Calculated properties

HSE06@PBE gives alpha-Zr₂N₂S ((0001) biaxial strain, ε_∥ = +3%, ε_⊥ = 0) a calculated smallest valence-to-conduction band gap at the same k-point of 2.612 eV.